Computed values

r2SCAN run on amorphous InGaZnO4 of low density (5.24 g/cm³), O atom (bonded to 1 In and 2 Ga; 3.54 Å from the defect) at an O vacancy (charge +2; the missing O was bonded to 2 Ga and 1 Zn; nearest metals Ga at 1.8 Å, Ga at 2.0 Å, Zn at 2.3 Å, Zn at 3.0 Å and Zn at 3.7 Å) (remark: such values missed their lab check; a learned potential made the glass; includes a lasting rearrangement of the glass) finished: C_Q(¹⁷O) = 5.44 MHz, EFG asymmetry parameter η = 0.30
r2SCAN run on a-In–Ga–Zn–O with cation ratio In:Ga:Zn = 1:2:1, O atom (bonded to 1 Ga and 2 Zn; 2.93 Å from the defect) at interstitial H (charge -1; as H on metal; nearest metals Zn at 1.7 Å, Ga at 1.9 Å, Ga at 2.5 Å, Ga at 2.8 Å and Zn at 3.1 Å) (remark: such values missed their lab check; a learned potential made the glass; usually not the lowest form at this charge; includes a lasting rearrangement of the glass) finished: C_Q(¹⁷O) = 5.06 MHz, EFG asymmetry parameter η = 0.31
LAK on r2SCAN geometries run on amorphous In-Ga-Zn oxide (In:Ga:Zn = 1:4:1), O atom (bonded to 3 Ga at 1.89 to 1.97 Å), defect-free, quenched sample 2 (remark: such values missed their lab check; a learned potential made the glass) finished: C_Q(¹⁷O) = 3.28 MHz
LAK on r2SCAN geometries run on amorphous In-Ga-Zn oxide (In:Ga:Zn = 4:1:1), O atom (bonded to 3 In and 1 Ga at 2.05 to 2.29 Å), defect-free, quenched sample 1 (remark: such values missed their lab check; a learned potential made the glass) finished: C_Q(¹⁷O) = -1.67 MHz
HSE06 on r2SCAN geometries run on In-Zn-O in the amorphous phase (In:Zn at. ratio 1:1), O atom (bonded to 3 In and 1 Zn; 3.48 Å from the defect) at interstitial H (charge +1; as a hydroxyl; nearest metals Zn at 2.2 Å, Zn at 2.4 Å, Zn at 2.5 Å, In at 2.6 Å and In at 2.7 Å) (remark: such values missed their lab check; a learned potential made the glass; includes a lasting rearrangement of the glass) finished: C_Q(¹⁷O) = -2.58 MHz
HSE06 on r2SCAN geometries run on amorphous In-Ga-Zn oxide (In:Ga:Zn = 3:1:2), O atom (bonded to 2 In and 1 Ga; to 1 In, 1 Ga and 2 Zn without the defect; 2.12 Å from the defect) at an O vacancy holding two H (charge +2; as one H on metal and a hydroxyl; the missing O was bonded to 1 In, 1 Ga and 2 Zn; nearest metals Zn at 1.7 Å, Ga at 2.0 Å, Zn at 2.1 Å, In at 3.0 Å and Ga at 3.4 Å) (remark: such values missed their lab check; a learned potential made the glass; includes a lasting rearrangement of the glass) finished: C_Q(¹⁷O) = 5.33 MHz
r2SCAN run on a-In–Ga–Zn–O with cation ratio In:Ga:Zn = 1:3:6, O atom (bonded to 2 In and 1 Zn at 1.90 to 2.08 Å), defect-free, quenched sample 1 (remark: such values missed their lab check; a learned potential made the glass; the sign means little, as η is near 1) finished: C_Q(¹⁷O) = 4.59 MHz, EFG asymmetry parameter η = 0.90
r2SCAN with semicore states run on amorphous Ga-Zn oxide (Ga:Zn = 1:1), O atom (bonded to 1 Ga and 2 Zn at 1.85 to 1.94 Å), defect-free, quenched sample 1 (remark: such values missed their lab check; a learned potential made the glass) finished: C_Q(¹⁷O) = -4.23 MHz
r2SCAN run on In-Ga-O in the amorphous phase (In:Ga at. ratio 1:2), O atom (bonded to 1 In and 2 Ga; 3.17 Å from the defect) at an O vacancy holding two H (charge +2; as one H on metal and a hydroxyl; the missing O was bonded to 1 In and 2 Ga; nearest metals Ga at 1.8 Å, In at 2.1 Å, Ga at 2.2 Å, In at 3.3 Å and Ga at 3.6 Å) (remark: such values missed their lab check; a learned potential made the glass; the structure isn't a minimum in HSE06) finished: C_Q(¹⁷O) = -5.42 MHz, EFG asymmetry parameter η = 0.63
r2SCAN run on a-In–Ga–Zn–O with cation ratio In:Ga:Zn = 2:1:2, O atom (bonded to 3 In; 2.91 Å from the defect) at an O vacancy holding two H (charge +2; as one H on metal and a hydroxyl; the missing O was bonded to 3 In and 1 Ga; nearest metals Ga at 1.8 Å, In at 2.3 Å, In at 2.5 Å, In at 2.5 Å and Ga at 3.6 Å) (remark: such values missed their lab check; a learned potential made the glass) finished: C_Q(¹⁷O) = 5.01 MHz, EFG asymmetry parameter η = 0.35
r2SCAN run on In-Ga-O in the amorphous phase (In:Ga at. ratio 2:1), O atom (bonded to 2 In and 1 Ga at 1.81 to 2.15 Å), defect-free, quenched sample 1 (remark: such values missed their lab check; a learned potential made the glass) finished: C_Q(¹⁷O) = 6.17 MHz, EFG asymmetry parameter η = 0.13
HSE06 on r2SCAN geometries run on In-Ga-O in the amorphous phase (In:Ga at. ratio 1:5), O atom (bonded to 2 In and 2 Ga; 2.50 Å from the defect) at an O vacancy holding one H (charge +1; as H on metal; the missing O was bonded to 1 In and 3 Ga; nearest metals Ga at 2.0 Å, In at 2.3 Å, Ga at 2.4 Å, Ga at 2.9 Å and In at 3.6 Å) (remark: such values missed their lab check; a learned potential made the glass) finished: C_Q(¹⁷O) = -2.73 MHz
r2SCAN with semicore states run on a-In–Ga–Zn–O with cation ratio In:Ga:Zn = 5:1:6, O atom (bonded to 1 Ga and 2 Zn at 1.82 to 1.99 Å), defect-free, quenched sample 2 (remark: such values missed their lab check; a learned potential made the glass) finished: C_Q(¹⁷O) = -2.85 MHz
r2SCAN with semicore states run on amorphous In-Zn oxide (In:Zn = 1:2), O atom (bonded to 1 In and 3 Zn at 1.94 to 2.26 Å), defect-free, quenched sample 1 (remark: such values missed their lab check; a learned potential made the glass) finished: C_Q(¹⁷O) = 3.08 MHz
r2SCAN with semicore states run on a-In–Ga–Zn–O with cation ratio In:Ga:Zn = 4:2:3, O atom (bonded to 2 In, 1 Ga and 1 Zn at 1.90 to 2.53 Å), defect-free, quenched sample 3 (remark: such values missed their lab check; a learned potential made the glass) finished: C_Q(¹⁷O) = 3.19 MHz
HSE06 on r2SCAN geometries run on In-Ga-O in the amorphous phase (In:Ga at. ratio 1:1), O atom (bonded to 2 In and 1 Ga; 3.81 Å from the defect) at an O vacancy (charge 0; the missing O was bonded to 4 In; nearest metals In at 1.7 Å, In at 2.1 Å, In at 2.5 Å, In at 2.6 Å and Ga at 3.8 Å) (remark: such values missed their lab check; a learned potential made the glass; includes a lasting rearrangement of the glass) finished: C_Q(¹⁷O) = -3.99 MHz
LAK on r2SCAN geometries run on a-In–Ga–Zn–O with cation ratio In:Ga:Zn = 2:2:1, O atom (bonded to 2 In and 1 Zn; 1.74 Å from the defect) at interstitial H (charge +1; as a hydroxyl; nearest metals Ga at 2.3 Å, Zn at 2.5 Å, Zn at 2.9 Å, In at 3.0 Å and In at 3.1 Å) (remark: such values missed their lab check; a learned potential made the glass) finished: C_Q(¹⁷O) = 2.69 MHz
LAK on r2SCAN geometries run on a-In–Ga–Zn–O with cation ratio In:Ga:Zn = 1:3:2, O atom (bonded to 2 In and 1 Ga; to 3 In and 1 Ga without the defect; 3.88 Å from the defect) at interstitial H (charge -1; as a hydroxyl; nearest metals Zn at 2.4 Å, Zn at 2.5 Å, Ga at 2.5 Å, Zn at 2.8 Å and In at 3.1 Å) (remark: such values missed their lab check; a learned potential made the glass; metals trap two of the electrons, and in HSE06 such forms are almost never as stable as charge +1; includes a lasting rearrangement of the glass) finished: C_Q(¹⁷O) = 2.62 MHz
LAK on r2SCAN geometries run on a-In–Ga–Zn–O with cation ratio In:Ga:Zn = 10:1:1, O atom (bonded to 3 In and 1 Ga at 1.82 to 2.46 Å), defect-free, quenched sample 1 (remark: such values missed their lab check; a learned potential made the glass) finished: C_Q(¹⁷O) = 3.18 MHz
LAK on r2SCAN geometries run on In-Ga-O in the amorphous phase (In:Ga at. ratio 3:1), O atom (bonded to 3 In; 3.08 Å from the defect) at interstitial H (charge -1; as a hydroxyl; nearest metals Ga at 2.5 Å, In at 2.6 Å, In at 2.9 Å, Ga at 3.0 Å and In at 3.1 Å) (remark: such values missed their lab check; a learned potential made the glass; metals trap two of the electrons, and in HSE06 such forms are almost never as stable as charge +1) finished: C_Q(¹⁷O) = 3.38 MHz
LAK on r2SCAN geometries run on am-Ga₂O₃, O atom (bonded to 4 Ga; to 3 Ga without the defect; 3.91 Å from the defect) at an O vacancy holding one H (charge +1; as H on metal; the missing O was bonded to 3 Ga; nearest metals Ga at 1.7 Å, Ga at 2.0 Å, Ga at 2.0 Å, Ga at 2.9 Å and Ga at 3.1 Å) (remark: such values missed their lab check; a learned potential made the glass) finished: C_Q(¹⁷O) = -3.05 MHz
LAK on r2SCAN geometries run on amorphous In-Zn oxide (In:Zn = 1:5), O atom (bonded to 1 In and 3 Zn at 1.93 to 2.12 Å), defect-free, quenched sample 2 (remark: such values missed their lab check; a learned potential made the glass) finished: C_Q(¹⁷O) = -1.11 MHz
LAK on r2SCAN geometries run on a-In–Ga–Zn–O with cation ratio In:Ga:Zn = 2:1:1, O atom (neighbours Ga at 1.97 Å (which has 4 O), Ga at 1.99 Å (4 O), Zn at 2.11 Å (4 O), In at 2.30 Å (6 O); 2.21 Å from the defect) at an O vacancy (charge +2; the missing O was bonded to 1 In, 1 Ga and 1 Zn; nearest metals Ga at 2.1 Å, Zn at 2.1 Å, In at 2.3 Å, In at 3.7 Å and In at 3.8 Å) (remark: such values missed their lab check; a learned potential made the glass) finished: C_Q(¹⁷O) = -4.03 MHz, EFG asymmetry parameter η = 0.66
HSE06 on r2SCAN geometries run on amorphous In-Ga-Zn oxide (In:Ga:Zn = 3:1:1), O atom (neighbours Zn at 1.93 Å (which has 4 O), Zn at 1.94 Å (4 O), Zn at 1.96 Å (4 O), In at 2.09 Å (5 O); 2.98 Å from the defect) at an O vacancy (charge +2; the missing O was bonded to 2 In and 2 Zn; nearest metals Zn at 2.2 Å, Zn at 2.7 Å, In at 2.9 Å, Ga at 3.1 Å and Ga at 3.1 Å) (remark: such values missed their lab check; a learned potential made the glass) finished: C_Q(¹⁷O) = 2.64 MHz, EFG asymmetry parameter η = 0.41
r2SCAN run on a-In–Ga–Zn–O with cation ratio In:Ga:Zn = 5:1:3, O atom (bonded to 3 In and 1 Zn; 3.26 Å from the defect) at an O vacancy holding two H (charge +2; as one H on metal and a hydroxyl; the missing O was bonded to 3 In and 1 Zn; nearest metals In at 2.1 Å, In at 2.1 Å, In at 2.6 Å, Zn at 2.7 Å and In at 3.6 Å) (remark: such values missed their lab check; a learned potential made the glass; includes a lasting rearrangement of the glass) finished: C_Q(¹⁷O) = -2.24 MHz, EFG asymmetry parameter η = 0.74